Computed values

formula	symmetry	theory	result
Ta5Mo4 intermetallic	P-3m1	DFT-r2SCAN	nearest neighbours (Ta–Mo) 2.71 Å; nearest neighbours (Mo–Mo) 2.72 Å
ordered Cs0.2K0.8Br	Immm	r2SCAN+rVV10	nearest neighbours (K–Br) 3.24 Å; nearest neighbours (Cs–Br) 3.37 Å
Ca5Sb3Br	P63/mcm	r2SCAN+rVV10	nearest neighbours (Ca–Br) 2.99 Å; nearest neighbours (Ca–Sb) 3.15 Å
CeCuIn	P-62m	DFT-r2SCAN	nearest neighbours (Cu–In) 2.81 Å; nearest neighbours (Ce–Cu) 3.09 Å